compound; symmetry; theory; remark; result
MnRu2Se5; Cmc21; r2SCAN+rVV10; -; "largest local moment 3.92 μB; spontaneous magnetization 0.00 T; energy change from FM to the most stable non-FM ordering -126 meV per magnetic atom"
Co2VO5; Cc, monoclinic; r2SCAN+U; -; "largest local moment 2.86 μB; spontaneous magnetization 0.00 T"
CuIn3O6; Ia-3, cubic; r²SCAN; -; "largest local moment 0.99 μB; spontaneous magnetization 0.00 T; energy change from FM to the most stable non-FM ordering -25 meV per magnetic atom"
TiNb2O4; C2/m, monoclinic; r2SCAN+U; the magnetic order is undecided; "largest local moment 0.69 μB; spontaneous magnetization 0.13 T; abs((N_↑ − N_↓)/(N_↑ + N_↓)) at EF 36 %; energy change from FM to the most stable non-FM ordering -1 meV per magnetic atom"
Mn2TiSn; Fm-3m, cubic; r²SCAN; -; "largest local moment 3.47 μB; spontaneous magnetization 0.92 T; abs((N_↑ − N_↓)/(N_↑ + N_↓)) at EF 37 %"
ZrTi2O5; C2/m; r2SCAN+U; -; "largest local moment 0.65 μB; spontaneous magnetization 0.00 T; energy change from FM to the most stable non-FM ordering -78 meV per magnetic atom"
NiCo2SnO6; P-1, triclinic; r2SCAN+U+rVV10; -; "largest local moment 1.66 μB; spontaneous magnetization 0.00 T; energy change from FM to the most stable non-FM ordering -7 meV per magnetic atom"
LaCoInO5; P21/c; r2SCAN+U; -; "largest local moment 1.08 μB; spontaneous magnetization 0.03 T; energy change from FM to the most stable non-FM ordering -1 meV per magnetic atom"